Pt6Si5 (P2_1/m), uniaxial strain ∥ [010]: -1%
functional: SCAN
average DOS within approximately ±0.4 eV of the Fermi level: 0.149 states/eV per atom

Co11HfY (Imm2)
functional: PBEsol
average DOS within approximately ±0.4 eV of the Fermi level: 1.224 states/eV per atom
electron spin polarization in an energy window around E_F: -55.11 %
largest atomic spin magnetic moment: 1.619 Bohr magnetons

Mo3S8Ti (P-6m2), (0001) biaxial strain, ε = -1%
functional: r²SCAN+rVV10
remark: doubtful: the average over energy may be far from the value at the Fermi level itself, and can even change the other way
average DOS within approximately ±0.4 eV of the Fermi level: 0.112 states/eV per atom

NbWMo2Se8 (Pmm2), +3% biaxial strain in the (010) plane, other dimensions held
functional: rev-vdW-DF2
remark: doubtful
average DOS within approximately ±0.4 eV of the Fermi level: 0.279 states/eV per atom

Mn2Sc (P6_3/mmc)
functional: PBE
average DOS within approximately ±0.4 eV of the Fermi level: 1.101 states/eV per atom

Ge3Mo2Si (Pm), (001) biaxial strain, ε = +1%
functional: PBEsol
average DOS within approximately ±0.4 eV of the Fermi level: 0.135 states/eV per atom
total energy per atom referenced to zero strain: 3.269 meV atom⁻¹
mean in-plane normal stress in the tension-positive convention: 3.595 GPa

CuInO (Cmme)
functional: revPBE+D3
average DOS within approximately ±0.4 eV of the Fermi level: 0.173 states/eV per atom

ZrTi2N3 (C2/m), -1.2% biaxial strain in the (010) plane
functional: TPSS
average DOS within approximately ±0.4 eV of the Fermi level: 0.386 states/eV per atom